Simulation summary

According to r²SCAN, an interface-adjacent O vacancy for o-Hf$_{0.5}$Zr$_{0.5}$O$_{2}$(100) on a-SiO$_{2}$ (1.9 Å from interface 1 in a-SiO$_{2}$, coordinated by 2 Si) (remark: one site in one model; a metastable level in HSE06; the defect moves or rebonds away from this site; a nearby site is lower; a lower state of another sort isn't counted; not converged with the cell's size; the same calculation in HSE06 missed its lab check) has a defect charge transition energy (+2/+1) above the valence band edge of orthorhombic Hf$_{0.5}$Zr$_{0.5}$O$_{2}$ of 2.37 eV.